First-principles data

Formula	Case	Theory	Remark	Arrhenius activation energy of molecular desorption (250 °C) [eV]	Log10 of the rate constant of molecular desorption in s⁻¹ (150 °C)	Log10 of the rate constant of molecular desorption in s⁻¹ (250 °C)	Log10 of the rate constant of molecular desorption in s⁻¹ (350 °C)	Log10 of the rate constant of molecular desorption in s⁻¹ (450 °C)
amorphous SiO$_{2}$ surface bearing 4.1 OH groups per nm²	butanoic acid adsorbed, in-plane cell area 1.45 nm²	transition-state theory on ωB97M-V//r²SCAN+rVV10	not checked against measurements; one patch of a glass that a learned potential made; the slab has a lower form	1.21	4.1	6.9	8.8	10.1